* V_O with added H near the a-Al₂O₃/a-InGa₃Zn₂O₈ interface, 1.1 Å deep in a-InGa₃Zn₂O₈, measured from interface 1: HISS (remark: one site in one model; one charge is only metastable; the glass itself may hold the carrier; the passivant doesn't stay bonded at the defect; includes a wider rearrangement of the stack; an unsure charge correction; the same calculation in HSE06 missed its lab check) (+3/+2) charge transition level above the a-InGa₃Zn₂O₈ VBM 4.77 eV, (+3/+1) charge transition level above the a-InGa₃Zn₂O₈ VBM 3.91 eV